First-principles data

hexagonal lanthanum sesquioxide (space group No. 164), defect pair of a La vacancy and Hf at the La position (VLa–HfLa), charge +1, spin 1/2, about C1 symmetry, nucleus: La with 8 O at 2.29 to 2.95 Å, 2.79 Å from the atom with the most spin by DFT-HSE06 (remark: a lower, rearranged state exists; the isotropic part lacks core polarization) => ¹³⁹La isotropic hyperfine coupling constant -10.8 MHz, anisotropic ¹³⁹La hyperfine coupling constant b (A∥ = a + 2b) 2.92 MHz